According to r2SCAN, the V_Al–N complex in Ni₃Al (Pm3̄m, No. 221) (remark: not checked against measurements; run without spin, though r2SCAN would give the crystal moments) has a common logarithm of the vacancy content per matrix atom that puts half of the N in N–vacancy complexes at 100 °C of -7.4, a common logarithm of the vacancy content per matrix atom that puts half of the N in N–vacancy complexes at 400 °C of -5.0 and a common logarithm of the vacancy content per matrix atom that puts half of the N in N–vacancy complexes at 800 °C of -3.9.
At the r2SCAN level, the V_Al–N complex in Ti₂AlC (P6₃/mmc, No. 194) (remark: not checked against measurements) shows a common logarithm of the vacancy content per matrix atom that puts half of the N in N–vacancy complexes at 100 °C of -3.3, a common logarithm of the vacancy content per matrix atom that puts half of the N in N–vacancy complexes at 400 °C of -2.5 and a common logarithm of the vacancy content per matrix atom that puts half of the N in N–vacancy complexes at 800 °C of -2.0.
According to r2SCAN+rVV10 on rescaled r2SCAN geometries, the V_Al–N complex in V₂AlC (P6₃/mmc, No. 194) (remark: not checked against measurements) has a common logarithm of the vacancy content per matrix atom that puts half of the N in N–vacancy complexes at 100 °C of -4.6, a common logarithm of the vacancy content per matrix atom that puts half of the N in N–vacancy complexes at 400 °C of -3.1 and a common logarithm of the vacancy content per matrix atom that puts half of the N in N–vacancy complexes at 800 °C of -2.5.
At the PBEsol on rescaled r2SCAN geometries level, N trapped at a vacancy of C in W2C (P-31m) (the lowest of the inequivalent C sites) (remark: not checked against measurements; the lowest interstitial has a host atom off its site, which may take a high barrier to reach; in the undisturbed crystal it would dissolve less, bind to vacancies more strongly and perhaps move faster; includes the vacancy's move to another kind of site) shows a common logarithm of the vacancy content per matrix atom that puts half of the N in N–vacancy complexes at 100 °C of -14.9, a common logarithm of the vacancy content per matrix atom that puts half of the N in N–vacancy complexes at 400 °C of -8.1 and a common logarithm of the vacancy content per matrix atom that puts half of the N in N–vacancy complexes at 800 °C of -4.9.
At the PBEsol on rescaled r2SCAN geometries level, the V_Ni–N complex in Ni₂Al₃ (P3̄m1, No. 164) (remark: not checked against measurements; the lowest interstitial has a host atom off its site, which may take a high barrier to reach; in the undisturbed crystal it would dissolve less, bind to vacancies more strongly and perhaps move faster) shows a common logarithm of the vacancy content per matrix atom that puts half of the N in N–vacancy complexes at 100 °C of -14.8, a common logarithm of the vacancy content per matrix atom that puts half of the N in N–vacancy complexes at 400 °C of -7.9 and a common logarithm of the vacancy content per matrix atom that puts half of the N in N–vacancy complexes at 800 °C of -4.7.